Calculated properties

| Compound | System | Method | Remark | Result |
|---|---|---|---|---|
| amorphous In-Zn oxide (In:Zn = 5:1) | Zn atom (bonded to 4 O; 3.80 Å from the defect) at an O vacancy (charge +2; the missing O was bonded to 3 In; nearest metals In at 2.3 Å, In at 2.5 Å, In at 3.2 Å, In at 3.6 Å and In at 3.7 Å) | LAK on r2SCAN geometries | such values missed their lab check; a learned potential made the glass; includes a lasting rearrangement of the glass | quadrupole coupling C_Q of ⁶⁷Zn -25.9 MHz |
| gas-phase ligand exchange Co(tmeda)Cl2 + SiH2I2 → Co(tmeda)ClI + SiH2ClI | tmeda: tetramethylethylenediamine | ωB97X-D3(BJ) | - | reaction entropy at 298 K and 1 bar 6.8 J/(mol K); zero-point contribution to the reaction enthalpy 1.3 kJ/mol |